DFT results

PBEsol run on hcp Zr(0001) surface, 10.3 Å film (remark: doubtful: it includes the strain energy of another functional's geometry) finished: surface energy σ = 1.76 J/m2 [experiment: Zr (α (hcp), P63/mmc): mean surface energy 1.9 J/m²]
r2SCAN run on SnPtS3Se (Ima2, No. 46), neutral Se antisite on the S site (Se_S) (next to 2 Pt and 1 Sn), 24-atom cell, from the pure elements finished: E_f = 0.07 eV
LDA run on ScGaO3 (R-3), (11-20) surface, 10.4 Å film finished: conduction band minimum below the vacuum level = 4.00 eV
HSE06 run on cubic CeO2(111) surface, 12.5 Å film finished: conduction band minimum below the vacuum level = 3.71 eV [experiment: CeO2 (Fm-3m): electron affinity 4 eV (from conduction band minimum versus vacuum)]
PET-OMat-S (machine-learned potential) run on CuPt-ordered Ga2AsSb(11-20) surface, 4.2 Å film finished: surface energy σ = 0.37 J/m2
PET-MAD-S 1.6 (machine-learned potential) run on Zr2CN(10-10) surface (R-3m, No. 166), 5.7 Å film finished: surface energy σ = 3.31 J/m2
r2SCAN run on Cd3ZnS2Se2 (P1), neutral Cd vacancy (next to 2 S and 2 Se), 32-atom cell, from the pure elements (remark: doubtful: it includes the strain energy of another functional's geometry) finished: E_f = 4.14 eV
PBE run on zinc-blende TiC(110) surface, 11.6 Å film finished: surface energy σ = 1.99 J/m2 [experiment: TiC (Fm-3m): mean surface energy 1.19 J/m² (face)]
PBEsol run on Hf3ZrO8 (I-42m, No. 121), neutral native O interstitial (O_i), 24-atom cell finished: largest atomic shift in the host crystal = 0.916 Å
PBEsol run on InAlPSb (R3m, No. 160), substitutional Ge impurity at the Sb site (Ge_Sb), 14.3% Ge finished: unit cell dimension a = 4.162 Å, c = 21.15 Å, avg. dopant–NN distance (4 neighbors) = 2.525 Å, volume change per atom = -2.057 %
HSE06@PBE run on MgCdSe2 (Pmn21, No. 31) finished: calculated band gap = 2.28 eV
LDA run on diamond-cubic Ge(001) surface (Fd-3m, No. 227), 8.5 Å film, hydrogen-capped finished: IP = 4.83 eV
PBEsol run on GeC2Si3N8 (Pm, No. 6) finished: average volume per atom = 9.3 Å³ per atom
PBEsol0 run on Sb4Se3SI4 (Pm) (remark: doubtful: it includes the strain energy of another functional's geometry) finished: excess enthalpy over a mechanical mixture of P21/m SbSI and P21/m SbSeI = 1.179 meV/atom
r2SCAN+D3(BJ) run on SnSi3O8 (C2/m, No. 12), neutral Si vacancy (V_Si) (site 2 of 2), 48-atom cell finished: net magnetic moment of the simulation cell (spin only) = 4 μB, maximum site-projected spin moment = 0.636 μB
PBEsol run on In3AsSb2 (Cm, No. 8), neutral Sb antisite on the As site (Sb_As), 30-atom cell, from the pure elements (remark: doubtful: it includes the strain energy of another functional's geometry) finished: E_f = 0.06 eV